Computed values

AgAu8 (space group I4/mmm), ε_[110] = +1%, uniaxial by LDA (remark: doubtful) → density of states within about 0.2 eV of the Fermi level 0.249 states/eV per atom
HfSbS4 (space group C2/m) by r2SCAN+D3(BJ) → density of states within about 0.2 eV of the Fermi level 0.288 states/eV per atom